DFT results

[DFT-r2SCAN] CaYCuSe3(011) surface (space group Cmcm, No. 63): surface energy = 0.49 J m-2